Calculated properties

Pca2_1 Hf$_{0.5}$Zr$_{0.5}$O$_2$ (011) slab in vacuum (8 cation layers), unpassivated surfaces, lateral cell optimized, polar direction c, Hf and Zr ordered in alternate layers, areas and face polarities refer to the film as cut by r2SCAN on r2SCAN+rVV10 geometries (remark: not checked against measurements; the film left that phase as it relaxed, and what it became depends on the search) -> slab energy in excess of the bulk crystal divided by the total area of both surfaces 1.082 J/m2, energy with respect to the bulk monoclinic (P21/c) phase 370.9 meV per cation, vacuum level (VL) offset of the +P face with respect to the −P face 0.00 eV
Pca2_1 HfO$_2$ (001) slab in vacuum (2 cation layers), polar axis along c, 1×2 cell, 1 O²⁻ moved from the negative to the positive face per 52 Å² cell, face polarity as cut by one-shot HSE06 on r2SCAN+rVV10 orbitals and geometries (remark: not checked against measurements; the film left that phase as it relaxed, and what it became depends on the search) -> slab energy in excess of the bulk crystal divided by the total area of both surfaces 1.269 J/m2, energy with respect to the bulk monoclinic (P21/c) phase 1109.4 meV per cation
Pca2_1 ZrO$_2$ (111) slab in vacuum (4 cation layers), polar axis along c, clean surfaces by HSE06 on r2SCAN+rVV10 geometries (remark: not checked against measurements; includes the effect of the field from its faces' net charge) -> slab energy in excess of the bulk crystal divided by the total area of both surfaces 1.218 J/m2, energy with respect to the bulk monoclinic (P21/c) phase 497.4 meV per cation